Q: What does r2SCAN give for ordered Cd<sub>0.8</sub>Zn<sub>0.2</sub>Te (132) (I-4, tetragonal)?
A: The surface formation energy is 0.3 J/m^2.

Task: estimate the HSEsol result for Rb2Cd3SnP4 (Cm).
Answer: magnetization M 0.0 μB/atom

Task: estimate the r2SCAN+rVV10 result for CrPS<sub>3</sub> (C2/m, monoclinic).
Answer: maximum on-site magnetic moment 2.70 Bohr magnetons, net magnetization 0.37 T and min(E<sub>non</sub>-FM) − E<sub>FM</sub> 3 meV per magnetic atom

Task: estimate the HSE06, on the structure from B3LYP result for PbTi<sub>2</sub>O<sub>6</sub> (P-31m, trigonal).
Answer: optical dielectric constant ε<sub>∞</sub> calculated with HSE06 5.94

Q: What does the Boltzmann equation for a metal (r2SCAN, scaled by Ziman's formula, with PBEsol's spin-orbit correction) give for HfNbInC (P-6m2, hexagonal) (spin-orbit: if heavy)?
A: The phonon-limited resistivity at 77 K from the Ziman formula (r2SCAN, including any spin-orbit correction) is 5.17 micro-ohm cm.

Q: What does r2SCAN+U with the gap of HSE06, with independent particles give for Bi3FeO7 (P21)?
A: The extinction coefficient κ of the film at a wavelength of 365 nm is 0.70 and the n (film, λ = 365 nm) is 2.62.

Task: estimate the r2SCAN result for TlBiTe<sub>2</sub> (R-3m, rhombohedral).
Answer: cell volume per atom 36 Å3/atom

Task: estimate the r2SCAN result for In6Si2O7 (P-3).
Answer: shear modulus G 12 GPa and Young's modulus 32 GPa